First-principles data

- orthorhombic Y3Au4Sn4 (Immm, no. 71), Au-197 Mossbauer data: r²SCAN quadrupole splitting (Au) -0.97 mm/s, field gradient Vzz (Au) -8.72 ×10²¹ V/m², field gradient's asymmetry (Au) 0.55
- orthorhombic BaCeAuSe2S (Cmcm, no. 63): r2SCAN+rVV10 quadrupole coupling size (Au) 96.2 MHz, highest NQR line (Au) 49.9 MHz
- LiBO2 (I-42d), interstitial B: DD-RSH-CAM (remark: further charges may be stable) transition level above valence band (-2/-3) 9.65 eV, transition level below conduction band (-2/-3) 2.04 eV
- Ba2Mg2As3 (C2/m), electrons: r2SCAN + spin-orbit coupling (remark: The undoped crystal's own electrons and holes change the coefficient by 10 μV/K or more up to 10¹⁸ per cm³ at 600 K and up to 10¹⁹ at 900 K, and the second set's often at heavier doping and lower temperature too. Those values hang on the gap, and on giving electrons and holes the same relaxation time. r2SCAN usually makes a gap too narrow) Seebeck coefficient at 300 K (doping 1e+21 per cm³) -8 μV/K
- Cc Cu2SiS3(010) on R-3m GeSb2Te4(0001): r2SCAN+rVV10 with HSE06 band edges (remark: this method missed its lab check) conduction offset (film less substrate) 1.58 eV
- triclinic Sc11Nb3O24 (P1, no. 1), tungsten at the niobium position (WNb), Wyck. 1a, frac. coords. 0.61 0.08 0.78, most defect-favoring growth limit: r2SCAN with HSE06 band edges (remark: further charges may be stable) formation energy with Fermi level at valence band top (charge +1) -3.45 eV, formation energy with Fermi level at valence band top (charge 0) 0.47 eV
- LaIr2Al3 (P6/mmm): r²SCAN quadrupole coupling size (Ir) 61.8 MHz, highest NQR line (Ir) 30.9 MHz
- cubic NaMgIrH6 (P-43m, no. 215): r²SCAN field gradient Vzz (Ir) -2.80 ×10²¹ V/m², field gradient's asymmetry (Ir) 0.00, quadrupole coupling size (Ir) 55.2 MHz, highest NQR line (Ir) 27.6 MHz